{"formula": "α-ditantalum carbide", "case": "ε_biax = +1% in the (0001) plane", "xc": "SevenNet-0 (machine-learned potential)", "lowest optical phonon frequency at Γ (imaginary shown as negative) [cm⁻¹]": 118.5}
{"formula": "NbSn2ScO6", "sg": "Amm2, No. 38", "xc": "MACE-MPA-0 (machine-learned potential)", "lowest optical phonon frequency at Γ (imaginary shown as negative) [cm⁻¹]": 55.78}
{"formula": "MgGeO3", "sg": "P4mm", "xc": "LDA", "lowest optical phonon frequency at Γ (imaginary shown as negative) [cm⁻¹]": -84.33}
{"formula": "SnSSe", "sg": "P63mc", "case": "-0.75% biaxial strain in the (0001) plane", "xc": "PBE+D3(BJ)", "lowest optical phonon frequency at Γ (imaginary shown as negative) [cm⁻¹]": 24.35}
{"formula": "TiNbSe4", "sg": "Pmn21, No. 31", "xc": "MACE-MPA-0 (machine-learned potential)", "lowest optical phonon frequency at Γ (imaginary shown as negative) [cm⁻¹]": 60.07}
{"formula": "InZnGaO4", "sg": "R3m, No. 160", "xc": "r2SCAN", "lowest optical phonon frequency at Γ (imaginary shown as negative) [cm⁻¹]": 90.05}
{"formula": "GeSi3", "sg": "P-4m2, No. 115", "case": "ε_biax = +3% in the (100) plane", "xc": "MACE-MPA-0 (machine-learned potential)", "lowest optical phonon frequency at Γ (imaginary shown as negative) [cm⁻¹]": 138.8}
{"formula": "ScGa2AlO6", "sg": "R3", "xc": "MACE-MPA-0+D3(BJ) (machine-learned potential)", "lowest optical phonon frequency at Γ (imaginary shown as negative) [cm⁻¹]": 184.5}
{"formula": "Na3Cl2Br", "sg": "I4/mmm, No. 139", "xc": "PW91", "lowest optical phonon frequency at Γ (imaginary shown as negative) [cm⁻¹]": 35.61}
{"formula": "Li3PS4 (lithium tetrathiophosphate)", "sg": "I-42m, No. 121", "case": "uniaxially strained by -1% along [110]", "xc": "PET-OMat-S (machine-learned potential)", "lowest optical phonon frequency at Γ (imaginary shown as negative) [cm⁻¹]": 99.20}
{"formula": "GaAgKCsCl6", "sg": "P42/mmc, No. 131", "xc": "PET-OMat-S (machine-learned potential)", "lowest optical phonon frequency at Γ (imaginary shown as negative) [cm⁻¹]": -114.1}
{"formula": "A15 V3Si", "sg": "Pm-3n", "case": "+0.5% biaxial strain in the (111) plane", "xc": "r2SCAN", "lowest optical phonon frequency at Γ (imaginary shown as negative) [cm⁻¹]": 95.95}
{"formula": "YSi2 (yttrium disilicide)", "sg": "P6/mmm, No. 191", "case": "ε_biax = +2% in the (0001) plane", "xc": "LDA", "lowest optical phonon frequency at Γ (imaginary shown as negative) [cm⁻¹]": 142.6}
{"formula": "ScBN2", "sg": "P3m1, No. 156", "case": "pressure: 4 GPa", "xc": "PBEsol", "lowest optical phonon frequency at Γ (imaginary shown as negative) [cm⁻¹]": 189.6, "average ε_∞": 7.905}
{"formula": "Al3Ga2P4As", "sg": "R3m, No. 160", "xc": "GFN1-xTB (tight binding)", "lowest optical phonon frequency at Γ (imaginary shown as negative) [cm⁻¹]": 49.29}
{"formula": "rhombohedral elemental antimony", "case": "ε_biax = +1.5% in the (0001) plane", "xc": "WC", "lowest optical phonon frequency at Γ (imaginary shown as negative) [cm⁻¹]": 74.21}